DFT results

Compound	Symmetry	Method	Remark	Calculated smallest valence-to-conduction band separation at the same k-point [eV]	measured
Na3CuOTe	I4mm, tetragonal	DFT-HSE06	-	2.63	-
trigonal Y2O2S	-	DFT-r2SCAN	-	3.76	-
Sr2NdTaO6	P21/c, monoclinic	DFT-HSE06	4f levels left out	5.44	-
Li2CdSnS4	Pmn21	DFT-HSE06	-	3.10	optical gap 3.26 eV (diffuse-reflectance spectroscopy)